Computed values

Within HISS, missing O atom with H added, near the boundary of amorphous HfO2 on amorphous InGaZnO4 (depth in a-HfO2 = 1.9 Å, relative to interface 1) (remark: one site in one model; includes a wider rearrangement of the stack; a lower structure may be missing; the passivant doesn't stay bonded at the defect; not checked against measurements) is found to have a passivation reaction energy (negative if exothermic) exchanging atoms with H2 molecules (Fermi level at mid-gap of amorphous InGaZnO4) of -2.61 eV.